Simulation summary

We ran r2SCAN on the (210) facet of cubic intermetallic ThCu4Cd in F-43m, No. 216 and found that its surface formation energy is 1.60 J/m2.
When the (122) facet of triclinic strontium lanthanum zirconium nitride SrLa8Zr7N16 in P-1, No. 2 is calculated with r2SCAN, the surface formation energy is 0.87 J/m2.
We ran r2SCAN on the (201) facet of L10 FePt and found that its surface formation energy is 2.16 J/m2.
When the (100) facet of monoclinic Cu3Ga7Al4(NH3)4Se18 in C2, No. 5 is calculated with r2SCAN+rVV10, the surface formation energy is 0.23 J/m2.
When the (001) facet of orthorhombic intermetallic YPd4Cu6Au2 in Immm, No. 71 is calculated with r2SCAN, the surface formation energy is 1.40 J/m2.
We ran r2SCAN on the (001) facet of orthorhombic Hf2N2Po in Immm, No. 71 (remark: may be polar) and found that its surface formation energy is 1.14 J/m2.
When the (20-1) facet of eta2-CuAl is calculated with r2SCAN, the surface formation energy is 1.50 J/m2.
We ran r2SCAN on the (11-20) surface of La4Ni17Ru3 in P-62m and found that its surface formation energy is 1.81 J/m2.
When the (110) surface of TlSr16Bi8Sc6RhO48 in P-1 is calculated with r2SCAN (remark: may be polar), the surface formation energy is 1.15 J/m2.
When the (331) surface of pyrochlore Y2Hf2O7 in Fd-3m is calculated with r2SCAN, the surface formation energy is 1.31 J/m2.
We ran PBEsol on the (211) facet of cubic titanium iridium aluminum oxide Ti3Ir2AlO in Fd-3m, No. 227 and found that its surface formation energy is 2.41 J/m2.
When the (100) facet of orthorhombic intermetallic RhPdAl2 in Pmma, No. 51 is calculated with r2SCAN, the surface formation energy is 1.49 J/m2.
We ran r2SCAN on the (001) surface of Ba6Sn5O16 in I4/mmm and found that its surface formation energy is 0.53 J/m2.
When the (10-13) facet of hexagonal zirconium molybdenum carbide ZrMoC2 in P63/mmc, No. 194 is calculated with r2SCAN, the surface formation energy is 2.62 J/m2.
When the (20-21) facet of hexagonal zinc scandium aluminum oxide Zn2ScAlO5 in P63/mmc, No. 194 is calculated with r2SCAN (remark: may be polar), the surface formation energy is 1.34 J/m2.
When the (12-32) facet of rhombohedral cesium palladium iodide Cs6PdI4 in R-3c, No. 167 is calculated with r2SCAN+rVV10, the surface formation energy is 0.19 J/m2.
When the (011) facet of monoclinic intermetallic MnFe3Ga in P21/m, No. 11 is calculated with r2SCAN, the surface formation energy is 1.96 J/m2.
When the (010) surface of Ba31CaTi7SiN32 in P1 is calculated with r2SCAN (remark: may be polar), the surface formation energy is 0.71 J/m2.
When the (010) facet of triclinic Bi3GaTa11NbO36 in P1, No. 1 is calculated with r2SCAN, the surface formation energy is 0.88 J/m2.
We ran r2SCAN on the (001) facet of tetragonal Sc2ON in I41/amd, No. 141 and found that its surface formation energy is 1.41 J/m2.
When the (110) facet of monoclinic Ag3SbS4 in C2, No. 5 is calculated with r2SCAN+rVV10, the surface formation energy is 0.39 J/m2.
When the (210) facet of tetragonal lithium lanthanum silver oxide LiLa2AgO4 in P4/mmm, No. 123 is calculated with r2SCAN, the surface formation energy is 0.65 J/m2.
When the (031) surface of BiTa29N50 in Amm2 is calculated with r2SCAN, the surface formation energy is 1.54 J/m2.
When the (211) facet of cubic intermetallic TaPd12 in Im-3, No. 204 is calculated with r2SCAN, the surface formation energy is 1.73 J/m2.